{"compound": "gas-phase reaction Si(CH3)3(OC(CF3)(CHC(CF3)(O))) → Si(CH3)3(OH) + CF3CCC(CF3)O", "method": "RPBE//PBE0-D3(BJ)", "remark": "not checked against measurements", "ΔH_298K of reaction [kJ/mol]": 133.8}
{"compound": "the gas-phase reaction PH2(nPr) → PH3 + propene", "method": "r²SCAN-D4//PBE0-D3(BJ)", "remark": "not checked against measurements", "ΔH_298K for the reaction [kJ/mol]": 92.0}
{"compound": "the gas-phase ligand exchange TaBr5 + AlH3 → TaHBr4 + AlH2Br", "method": "r²SCAN-D4//ωB97X-D3(BJ)", "remark": "not checked against measurements", "298 K reaction enthalpy [kJ/mol]": -46.6}
{"compound": "the gas-phase reaction V(NtBu)Et3 → V(NtBu)HEt2 + C2H4", "method": "ωB97M-V//PBE0-D3(BJ)", "remark": "not checked against measurements", "ΔH_298K for the reaction [kJ/mol]": 124.3, "Gibbs free energy of reaction at 298 K and 1 bar [kJ/mol]": 88, "Gibbs free energy of reaction at 500 K and 1 bar [kJ/mol]": 59, "Gibbs free energy of reaction at 700 K and 1 bar [kJ/mol]": 31}
{"compound": "the gas-phase reaction CH3NC(CH3)NCO → CH3NC(CH3)N + CO", "method": "PBE0-D3(BJ)", "remark": "not checked against measurements; a species has a lower, rearranged form", "ΔH_298K of reaction [kJ/mol]": 333.2, "ΔS_reaction (T = 298 K, P = 1 bar) [J/(mol K)]": 173}
{"compound": "the gas-phase protolysis NbCl5 + HN(CH3)2 → Nb(N(CH3)2)Cl4 + HCl", "method": "PBE0-D3(BJ)//ωB97X-D3(BJ)", "remark": "the same calculation in ωB97M-V missed its lab check on transition metals' reaction enthalpies", "298 K reaction enthalpy [kJ/mol]": -4.1}
{"compound": "gas-phase reaction MoCp2H2 + H2 → MoCpH3 + CpH", "method": "ωB97M-V//PBE0-D3(BJ)", "remark": "not checked against measurements; unsure, as CCSD(T) disagrees; a ground state's spin is unsure", "ΔH_298K for the reaction [kJ/mol]": 318.2, "Gibbs free energy of reaction at 298 K and 1 bar [kJ/mol]": 286, "Gibbs free energy of reaction at 500 K and 1 bar [kJ/mol]": 265, "Gibbs free energy of reaction at 700 K and 1 bar [kJ/mol]": 244}
{"compound": "gas-phase abstraction Rh(acac)3 + OH → Rh(CH3C(O)CHC(CH2)O)(acac)2 + H2O", "system": "acac: acetylacetonate", "method": "ωB97M-V//ωB97X-D3(BJ)", "remark": "this method missed its lab check on transition metals' reaction enthalpies", "298 K reaction enthalpy [kJ/mol]": -92.5, "Gibbs free energy change for the reaction at 100 °C and 1 bar [kJ/mol]": -99.1, "Gibbs free energy change for the reaction at 200 °C and 1 bar [kJ/mol]": -101.3, "Gibbs free energy change for the reaction at 300 °C and 1 bar [kJ/mol]": -103.6, "Gibbs free energy change for the reaction at 400 °C and 1 bar [kJ/mol]": -106.0}
{"compound": "the gas-phase abstraction GaF3 + SiH3 → GaF2 + SiH3F", "method": "r²SCAN-D4//ωB97X-D3(BJ)", "298 K reaction enthalpy [kJ/mol]": -110.0}
{"compound": "the gas-phase reaction AlBr2Cl → AlBrCl + Br", "method": "RPBE//PBE0-D3(BJ)", "remark": "not checked against measurements", "ΔH_298K of reaction [kJ/mol]": 366.7}
{"compound": "the gas-phase addition MoOCl3 + NH3 → Mo(NH2)(OH)Cl3", "method": "CCSD(T)//ωB97X-D3(BJ)", "remark": "not checked against measurements", "298 K reaction enthalpy [kJ/mol]": 10.4}
{"compound": "addition reaction MoO2I2 + CH3OH → Mo(OHCH2O)(OH)I2 in the gas phase", "method": "r²SCAN-D4//ωB97X-D3(BJ)", "remark": "not checked against measurements", "298 K reaction enthalpy [kJ/mol]": 51.0}
{"compound": "gas-phase reaction Ru(dmpd)2 → Ru(CH3C(CH2)CHC(CH2)CH2) + CH3C(CH2)CH2C(CH2)CH3", "system": "dmpd: 2,4-dimethylpentadienyl", "method": "r²SCAN+rVV10//PBE0-D3(BJ)", "remark": "not checked against measurements", "ΔH_298K of reaction [kJ/mol]": 425.4}
{"compound": "gas-phase reaction SnH3Ph → SnH2 + C6H6", "method": "ωB97M-V//PBE0-D3(BJ)", "remark": "not checked against measurements", "ΔH_298K for the reaction [kJ/mol]": 54.5, "Gibbs free energy of reaction at 298 K and 1 bar [kJ/mol]": 19, "Gibbs free energy of reaction at 500 K and 1 bar [kJ/mol]": -5, "Gibbs free energy of reaction at 700 K and 1 bar [kJ/mol]": -29}
{"compound": "the gas-phase reaction B(iPr)Cl2 → BHCl2 + propene", "method": "r²SCAN-D4//PBE0-D3(BJ)", "remark": "not checked against measurements", "ΔH_298K for the reaction [kJ/mol]": 132.6}
{"compound": "gas-phase reaction C6H6 → cyclo[CCHCHCHCHCH] + H", "method": "r²SCAN+rVV10//PBE0-D3(BJ)", "ΔH_298K of reaction [kJ/mol]": 447.8}
{"compound": "gas-phase reaction SiBr(CH3)3 → Si(CH3)3 + Br", "method": "rev-vdW-DF2//PBE0-D3(BJ)", "remark": "not checked against measurements", "ΔH_298K of reaction [kJ/mol]": 406.7}
{"compound": "gas-phase abstraction pathway from AlH(CH3)2 + H to Al(CH3)2 + H2", "method": "PW6B95-D3(BJ)//ωB97X-D3(BJ)", "298 K reaction enthalpy [kJ/mol]": -80.9}
{"compound": "gas-phase reaction Cu(iPr-amd) → Cu + iPr-amd", "system": "iPr-amd: N,N'-diisopropylacetamidinate", "method": "ωB97M(2)//PBE0-D3(BJ)", "remark": "not checked against measurements", "ΔH_298K of reaction [kJ/mol]": 283.5}
{"compound": "the gas-phase reaction Al(C2H5)2(EtCp) → Al(cyclo[C(CH2)CHCHCHCH])(C2H5)2 + CH3", "method": "rev-vdW-DF2//PBE0-D3(BJ)", "remark": "not checked against measurements", "ΔH_298K of reaction [kJ/mol]": 293.0}
{"compound": "gas-phase reaction CH3NCO → CH3N + CO", "method": "RPBE//PBE0-D3(BJ)", "remark": "not checked against measurements", "ΔH_298K of reaction [kJ/mol]": 320.1}
{"compound": "the gas-phase reaction Ti(OtBu)4 + H2 → TiH(OtBu)3 + tBuOH", "method": "r²SCAN-D4//PBE0-D3(BJ)", "remark": "not checked against measurements", "ΔH_298K for the reaction [kJ/mol]": 155.0}
{"compound": "gas-phase reaction SiI4 → SiI3 + I", "method": "rev-vdW-DF2//PBE0-D3(BJ)", "ΔH_298K of reaction [kJ/mol]": 249.7}
{"compound": "gas-phase reaction SiCl(CH3)3 + Si(OH)(OSiH3)3 → Si(CH3)3(OSi(OSiH3)3) + HCl", "system": "second reactant: a molecular model of a lone silanol; surface modeled: silica", "method": "PBE0-D3(BJ)//ωB97X-D3(BJ)", "remark": "not checked against measurements", "298 K reaction enthalpy [kJ/mol]": -16.3}
{"compound": "gas-phase reaction CF2CCHC(CF2)OH → CF2CCCCF2 + H2O", "method": "ωB97M(2)//PBE0-D3(BJ)", "remark": "not checked against measurements", "ΔH_298K of reaction [kJ/mol]": 131.5}
{"compound": "gas-phase addition Nb((CH3)3CN)(N(CH3)2)3 + SiH4 → NbH(SiH3NC(CH3)3)(N(CH3)2)3", "method": "r²SCAN-D4//ωB97X-D3(BJ)", "remark": "not checked against measurements", "298 K reaction enthalpy [kJ/mol]": -4.7}
{"compound": "gas-phase reaction SiMe3(NC4H8) + H2O → SiMe2(NC4H8)(OH) + CH4", "system": "NC4H8: pyrrolidino", "method": "ωB97M-V//PBE0-D3(BJ)", "ΔH_298K for the reaction [kJ/mol]": -110.4, "Gibbs free energy of reaction at 298 K and 1 bar [kJ/mol]": -108, "Gibbs free energy of reaction at 500 K and 1 bar [kJ/mol]": -106, "Gibbs free energy of reaction at 700 K and 1 bar [kJ/mol]": -104}
{"compound": "gas-phase reaction Hf(vinyl)4 → HfH(vinyl)3 + C2H2", "method": "PBE0-D3(BJ)", "remark": "not checked against measurements", "ΔH_298K for the reaction [kJ/mol]": 197.6, "entropy of reaction, ΔS_rxn (T = 298 K, P = 1 bar) [J/(mol K)]": 124}
{"compound": "gas-phase abstraction Cu(iPr-amd) + H → Cu(CH3CH(CH3)NC(CH2)NCH(CH3)CH3) + H2", "system": "iPr-amd: N,N'-diisopropylacetamidinate", "method": "r²SCAN-D4//ωB97X-D3(BJ)", "remark": "the same calculation in ωB97M-V missed its lab check on transition metals' reaction enthalpies", "298 K reaction enthalpy [kJ/mol]": -51.4}
{"compound": "the gas-phase reaction Al(CH3CH(CH3)O)(CH3)2 → AlH(CH3)2 + CH3C(CH3)O", "method": "ωB97M(2)//PBE0-D3(BJ)", "remark": "the same calculation in ωB97M-V missed its lab check", "ΔH_298K of reaction [kJ/mol]": 188.3}
{"compound": "the gas-phase silylation Rh(acac)3 + SiH4 → Rh(SiH3)(acac)2 + Hacac", "system": "Hacac: acetylacetone (enol), acac: acetylacetonate", "method": "r²SCAN-D4//ωB97X-D3(BJ)", "remark": "not checked against measurements", "298 K reaction enthalpy [kJ/mol]": 12.9}
{"compound": "gas-phase protolysis Ir(EtCp)(chd) + HCl → Ir(chd)Cl + EtCpH", "system": "EtCpH: 1-ethylcyclopentadiene, chd: 1,3-cyclohexadiene", "method": "ωB97M-V//ωB97X-D3(BJ)", "remark": "this method missed its lab check on transition metals' reaction enthalpies", "298 K reaction enthalpy [kJ/mol]": 112.6, "Gibbs free energy change for the reaction at 100 °C and 1 bar [kJ/mol]": 91.3, "Gibbs free energy change for the reaction at 200 °C and 1 bar [kJ/mol]": 85.9, "Gibbs free energy change for the reaction at 300 °C and 1 bar [kJ/mol]": 80.6, "Gibbs free energy change for the reaction at 400 °C and 1 bar [kJ/mol]": 75.5}